DFT results

binary-encounter-Bethe (BEB) theory on Hartree-Fock orbitals with an ωB97M-V threshold predicts that gaseous FeBr2 (name: iron dibromide) (remark: not checked against measurements; Hartree-Fock's electronic state may differ from DFT's) has a maximum of the total ionization cross section σ_ion(E) for electron collisions of 11.0 Å² and an electron impact energy at maximum σ_ion of 64 eV.
rev-vdW-DF2 on r²SCAN+rVV10 geometries predicts that one H2O molecule in amorphous SiO2 (remark: the same calculation in r2SCAN+rVV10 missed its lab check on average over such films; a learned potential made the glass; in some cells what the saddle joins is unconfirmed, or the barrier is only a lower bound for its path, or the gas only turns or shifts at the saddle, or one of the path's saddles is unconfirmed, so the barrier may be too low, or the top is approximate, as no saddle converged, or a lower path may be missing) has a permeation energy barrier ΔE_perm (top of the easiest pathway through the glass, with the free gas as zero), median value for 5 cells of 0.22 eV and an overall diffusion barrier along the optimal minimum-energy path (MEP) through the glass, referenced to the lowest-energy site (5-cell median) of 0.63 eV.
harmonic transition-state theory on optB88-vdW//rev-vdW-DF2 predicts that the dissociation of adsorbed CHC into adsorbed C2 and H on N-precovered Ru(0001) (5.9 N atoms per nm²) (simulation cell of 1.02 nm² in the surface plane) (remark: the same calculation in rev-vdW-DF2 missed its lab check on clean surfaces' barriers; the layer rearranges into a higher form than its reference, and a lower one may exist) has a log10 k_fwd (s⁻¹) at 200 °C of -4.4, a log10 k_fwd (s⁻¹) at 300 °C of -1.3, a log10 k_fwd (s⁻¹) at 400 °C of 0.9 and a log10(k_rev/s⁻¹) at 300 °C, per site at unit coverages of 4.1.
scalar-relativistic r²SCAN predicts that an isolated Ni⁰–Pb⁰ atom pair (lowest-energy electronic solution found, classical scattering integral over the repulsive part of the pair potential, Ni impact on Pb at rest, energy as E_lab) (remark: not checked against measurements) has a Sn at 128 eV of 207 eV Å², a Sn at 385 eV of 401 eV Å², a Sn at 1283 eV of 750 eV Å² and a Sn at 3850 eV of 1250 eV Å².